Formula	Case	Theory	Remark	Result
α-cristobalite SiO<sub>2</sub>(101) with 4.9 Si-CH<sub>3</sub> per nm²	etch step (*O)3Si(CH3) + HF(g) + NH3(g) → (*O)2SiF(CH3) + *OH + NH3(g) (HF breaking the Si-O back bond, with NH3 as the proton's relay), cell area 1.63 nm²	RPBE//r²SCAN+rVV10	not checked against measurements	co-adsorption energy of both molecules before reaction (negative if bound) -0.47 eV; reaction energy (from the separated reactants to the separated products) 0.31 eV; reaction energy (from the separated reactants to the separated products, at the best site found) -0.07 eV; reaction energy (from the separated reactants to the adsorbed products, before desorption) 0.77 eV
β-Si3N4(0001) with 6.0 NH2 and 6.0 NH per nm²	etch step (*N)2GeF2 + HF(g) + H2O(g) → (*N)GeF3···*NH + H2O(g) (HF adding across the Ge-N back bond, with H2O as the proton's relay; once the site has reacted with 1 HF; Ge in place of the reacting Si atom; the site also has a dative bond to *NH2), 1.50 nm² cell	r²SCAN+rVV10	not checked against measurements	co-adsorption energy of both molecules before reaction (negative if bound) -1.63 eV
Si(110):H (1 H per top Si)	etch step (*Si)(*SiH)2SiF + HF(g) + NH3(g) → (*SiH)2SiF2 + *SiH + NH3(g) (HF breaking the Si-Si back bond, with NH3 as the proton's relay), cell area 1.25 nm²	RPBE//r²SCAN+rVV10	not checked against measurements	co-adsorption energy of both molecules before reaction (negative if bound) -0.52 eV; reaction energy (from the separated reactants to the separated products) -0.65 eV; reaction energy (from the separated reactants to the adsorbed products, before desorption) -0.63 eV; desorption energy of the gaseous product -0.02 eV
dimerized Ge(100)-(2×1) with one terminal Ge-H bond per dimer atom	etch step (*Ge)2GeF2 + HF(g) + NH3(g) → (*Ge)GeF3 + *GeH + NH3(g) (HF breaking the Ge-Ge back bond, with NH3 as the proton's relay; once the site has reacted with 1 HF), cell area 1.28 nm²	r²SCAN+rVV10	not checked against measurements	co-adsorption energy of both molecules before reaction (negative if bound) -1.26 eV; reaction energy (from the separated reactants to the separated products) -0.13 eV; reaction energy (from the separated reactants to the adsorbed products, before desorption) -0.45 eV; desorption energy of the gaseous product 0.32 eV